Calculated properties

* ZnCd2MgSe4 [No. 160]: DFT-PBEsol unit cell dimension a 4.194 angstrom, c 41.27 angstrom
* AlCuAg2 [No. 119]: EAM (force field) second-order elastic constant C44 53.49 GPa, VRH Poisson's ratio 0.361, aggregate compressional wave velocity V_P 4.646 km/s, shear sound speed (polycrystalline) 2.166 km/s, θ_D from the mean sound velocity 289.4 K
* GaIn4P5 [No. 44]: DFT (r2SCAN) E_form -0.39 eV per atom
* Nb4InC3 [P63/mmc], Zn substituting for In, 16.7% Zn: DFT-PBEsol unit cell dimension a 3.134 angstrom, c 24.67 angstrom, mean dopant-site bond length (CN = 12) 3.056 angstrom, volumetric strain based on volume per atom -0.659 %
* LiOH [No. 129], 2D sheet, 1 ML: r2SCAN+D4 ionisation energy 5.42 eV
* Na4SeS5 [No. 8]: DFT (r2SCAN) (remark: doubtful) average electron effective mass 0.53 mₑ
* AgKBr2(10-10) [No. 164], t_film = 7.3 Å: PW91 specific surface energy 0.13 J m-2
* MoN(101) [No. 139], t_film = 11.0 Å: DFT-PBE ⟨d_NN⟩ 1.993 angstrom, distance between the top and bottom atomic planes of the slab 9.972 angstrom, closest atom–atom distance 1.820 angstrom
* Sn2GeSi [No. 115], neutral silicon vacancy defect (Vac_{Si}), pure-element reservoirs, 32-atom supercell: PET-MAD-S 1.6 (machine-learned potential) defect formation energy 1.52 eV
* Ti6Si6C11As [P3m1], middle pair: DFT-PBE (remark: doubtful: it includes the strain energy of another functional's geometry) pair interaction energy (negative = attractive) -0.916 eV
* GeSi3C3Sn(11-20) [No. 156], t_film = 5.0 Å: revPBE work function Φ 4.36 eV
* GeSSe [No. 10], 2D sheet, 3L: DFT-PBEsol (remark: doubtful) DOS within ~0.2 eV of E_F 0.146 states/eV per atom